| Formula | System | Method | Remark | Electric quadrupole coupling constant C_Q of the O-17 nucleus [MHz] | EFG tensor asymmetry |
|---|---|---|---|---|---|
| amorphous InGaZnO₄ cooled from the melt at 3 K/ps | O atom (neighbours Ga at 1.88 Å (which has 4 O), Zn at 2.00 Å (3 O), Zn at 2.10 Å (4 O), In at 2.18 Å (5 O); 2.97 Å from the defect) at an O vacancy (charge +2; the missing O was bonded to 1 In, 1 Ga and 2 Zn; nearest metals Zn at 2.2 Å, In at 2.5 Å, Ga at 2.7 Å, Zn at 3.0 Å and In at 3.5 Å) | HSE06 on r2SCAN geometries | such values missed their lab check; a learned potential made the glass; includes a lasting rearrangement of the glass | -2.41 | 0.57 |